First-principles data

Calculations on a two-dimensional (2D) nanosheet of WO2F2 with DFT (r2SCAN) (remark: doubtful) yield an ionization potential of 9.4 eV.

With sX-LDA, we obtain for a two-dimensional (2D) nanosheet of Bi2Se2Te (remark: doubtful) an ionization potential of 6.0 eV.

Calculations on a two-dimensional (2D) nanosheet of HfSeH2 [R-3m] (N = 3 layers) with DFT (PBEsol) yield an ionization potential of 5.4 eV.

With r2SCAN+D3(BJ), we obtain for a sheet of BiScTe3 [R3m] (2 layers) (remark: doubtful) an ionization potential of 5.4 eV.

Calculations on a rock salt PbPo(0 0 1) slab (6.6 Å slab) with HSE12s yield an ionization potential of 4.6 eV.

With HSE06+D3(BJ), we obtain for a sheet of AgC4N3 [Ima2] (2 layers) an ionization potential of 6.6 eV.

With mBEEF, we obtain for a two-dimensional (2D) nanosheet of SiS2 an ionization potential of 7.0 eV.

Calculations on an AuAlS2(11-20) slab [R-3m] (12.3 Å slab) with DFT (PBEsol) yield an ionization potential of 5.9 eV.

With r2SCAN+rVV10, we obtain for a MgAg2GeS4(1 0 0) slab [I-4] (5.6 Å slab) an ionization potential of 5.9 eV.

Calculations on a BaSbAsO6(11-20) slab [P312] (7.7 Å slab) with DFT (LDA) yield an ionization potential of 6.8 eV.

With hybrid DFT (HSE06), we obtain for a RbScTe2(11-20) slab [R-3m] (8.5 Å slab) an ionization potential of 4.7 eV.

Calculations on the (010) surface of LaAuS2 [C2/m] (4.6 Å film) with DFT (r2SCAN) yield an ionization potential of 5.8 eV.

Calculations on a (010) film of Ag2AlF5 (about 14 Å thick (on the ordered crystal's own axes)) with hybrid DFT (HSE06) yield an ionization potential of 8.1 eV.

With DFT (r2SCAN), we obtain for a two-dimensional (2D) nanosheet of MoTe2 an ionization potential of 5.1 eV.

With TPSS, we obtain for a Pb4CdS3Se2(1 0 0) slab [I4mm] (8.4 Å slab) an ionization potential of 4.7 eV.

With hybrid DFT (HSE06), we obtain for an ordered Ga0.2Al0.8P0.2Sb0.8(1 0 0) slab [Imm2] (6.4 Å slab) an ionization potential of 5.4 eV.